Q: What does r²SCAN on r²SCAN+rVV10 geometries give for a surface Hf atom (bonded to 6 O, and to O of the adsorbate; 3.8 Å below the adsorbate-free surface's top heavy atom) beside reacted MoO2Cl2 (split into ClMoO2 (on Hf and O) and Cl (on Hf)) on a-HfO₂ with F coverage of 6.7 nm⁻² (areal coverage of 0.84 per square nanometer) (remark: one small patch, and a learned potential made the glass; the surface is metastable, as it has a lower form; other products may be lower)?
A: The Bader charge of Hf (ground state) is 2.63 e and the Bader charge of Hf (with the core hole, counting its charge) is 2.78 e.